Within HSE06, the Y–H complex (Y_{Hf}–H_{i}) in monoclinic HfO2 (space group P2_1/c) (charge +1, spin 1/2, about C1 symmetry, nucleus: O with 3 Hf at 2.04 to 2.16 Å, 2.71 Å from the atom with the most spin) is found to have a ¹⁷O A-tensor eigenvalue of smallest magnitude of -0.18 MHz, an intermediate-magnitude principal value of the ¹⁷O hyperfine tensor of 0.21 MHz, an oxygen-17 hyperfine interaction tensor eigenvalue farthest from zero of -37.8 MHz and a core-polarization contribution to the ¹⁷O isotropic hyperfine coupling constant of 10.6 MHz. Within HSE06, Ag at the Ti position in tetragonal SrTiO3 (charge 0, spin 1/2, about C1 symmetry, nucleus: O with 1 Ti at 1.87 Å, 1 Ag at 2.10 Å and 3 Sr at 2.57 to 2.78 Å, 2.1 Å from the atom with the most spin) (remark: this charge is never the stable one; some of the distortion may be the host's own) is found to have a ¹⁷O A-tensor eigenvalue of smallest magnitude of -51.3 MHz, an intermediate-magnitude principal value of the ¹⁷O hyperfine tensor of -51.4 MHz, an oxygen-17 hyperfine interaction tensor eigenvalue farthest from zero of -156 MHz and a core-polarization contribution to the ¹⁷O isotropic hyperfine coupling constant of 29.7 MHz. Within HSE06, the N–Sr complex (N_{O}–Sr_{La}) in A-La2O3 (charge +3, spin 1/2, on the O site with 4 La at a mean 2.39 Å, about C1 symmetry, nucleus: O with 6 La at 2.60 to 2.80 Å, 3.23 Å from the atom with the most spin) is found to have a ¹⁷O A-tensor eigenvalue of smallest magnitude of -0.02 MHz, an intermediate-magnitude principal value of the ¹⁷O hyperfine tensor of -0.07 MHz, an oxygen-17 hyperfine interaction tensor eigenvalue farthest from zero of -4.72 MHz and a core-polarization contribution to the ¹⁷O isotropic hyperfine coupling constant of 1.18 MHz. Within HSE06, Au at the Al position in alpha-Al2O3 (charge 0, spin 1, about C3 symmetry, nucleus: O with 3 Al at 1.84 to 2.00 Å and 1 Au at 2.16 Å, 2.16 Å from the atom with the most spin, mean of 3 alike) is found to have a ¹⁷O A-tensor eigenvalue of smallest magnitude of -21.3 MHz, an intermediate-magnitude principal value of the ¹⁷O hyperfine tensor of -21.3 MHz, an oxygen-17 hyperfine interaction tensor eigenvalue farthest from zero of -67.0 MHz and a core-polarization contribution to the ¹⁷O isotropic hyperfine coupling constant of 12.2 MHz.